Simulation summary

transition-state theory on optB88-vdW//r2SCAN+rVV10 gives the reaction HfCl4 → HfCl3* + Cl* at a full inhibitor layer of benzotriazole (bound by benzotriazole + OH* → C6H4N3* + H2O; 4.2 per nm²), less one molecule per cell, on amorphous HfO2 with 6.7 OH per nm² (1.19 nm² cell, gas at 10 Pa) (remark: not checked against measurements; from a constrained structure, not a true saddle; one patch of a glass that a learned potential made; other bonds change too; the product can fall back, so it assumes a further step that takes 1 s; the top may be a constrained point on the way into the layer; with estimated vibrations) a log10(r_net / s⁻¹) per site at 150 °C, competing reactions neglected of 0.1, a log10(r_net / s⁻¹) per site at 250 °C, competing reactions neglected of -2.5 and a log10(r_net / s⁻¹) per site at 350 °C, competing reactions neglected of -4.2.